First-principles data

| formula | symmetry | case | method | remark | result |
|---|---|---|---|---|---|
| monoclinic TiMo3S5Se3 | No. 8 | - | r2SCAN+rVV10 | - | density of states N(E) averaged over approximately EF ± 0.4 eV 0.295 states/eV per atom |
| tetragonal TaNbW4Mo2 | No. 115 | neutral boron interstitial, 32-atom simulation cell | HSE06 | - | density of states N(E) averaged over approximately EF ± 0.4 eV 0.356 states/eV per atom |
| rhombohedral IrO3 (iridium(VI) oxide) | No. 167 | - | vdW-DF2 | - | theoretical band gap 0.00 eV |
| hexagonal ScNbC2 | No. 194 | substitutional tungsten on the scandium site, 1 in every 8 substituted | BLYP | doubtful: it includes the strain energy of another functional's geometry | substitutional energy 0.87 eV |
| tetragonal Li4Sr4Bi3Sb | No. 107 | - | PET-MAD-S 1.6 (machine-learned potential) | - | mean atomic volume 28.9 Å3/atom |
| rhombohedral Sc4PdAu2Ga | No. 166 | neutral antisite scandium on the palladium sublattice, 32-atom host supercell, chemical potentials taken from the elemental phases | r2SCAN | - | E_f 2.42 eV |
| hexagonal Sr2NiCu | No. 194 | - | HSEsol | - | theoretical band gap 0.00 eV |
| rhombohedral Hf3TiSe8 | No. 166 | - | HSEsol | - | theoretical band gap 0.64 eV |
| monoclinic Nb6Mo | No. 12 | - | r2SCAN | - | mean atomic volume 17.6 Å3/atom |
| rhombohedral AgCuF6(10-10) slab | No. 148 | film thickness 4.5 Å | r2SCAN | doubtful | theoretical band gap 0.88 eV |
| Y2Pt4Al3Ge | P-4m2 | neutral Y vacancy, 30-atom cell, from the pure elements | HSE06 | doubtful: it includes the strain energy of another functional's geometry | E_f 4.36 eV |
| monoclinic In3Al2AsSb4 | No. 5 | - | r2SCAN+SOC | doubtful: it includes the strain energy of another functional's geometry | heat of formation -0.29 eV atom⁻¹ |
| tetragonal Sr2IrNiO6(1 0 0) slab | No. 87 | film thickness 5.5 Å | r2SCAN+rVV10 | - | magnetic moment 0.30 μ_B/atom |
| tetragonal HfRhPtAl | No. 119 | - | PBEsol | - | density of states N(E) averaged over approximately EF ± 0.4 eV 0.329 states/eV per atom |
| rhombohedral Hf2GaN | No. 166 | substitutional lead on the hafnium site, 1 in every 14 substituted | r2SCAN+rVV10+SOC | doubtful: it includes the strain energy of another functional's geometry | substitutional energy 3.25 eV |
| YPtSn | P-62m | (10-10) surface, 6.4 Å film | SOGGA | doubtful | density of states N(E) averaged over approximately EF ± 0.2 eV 0.691 states/eV per atom |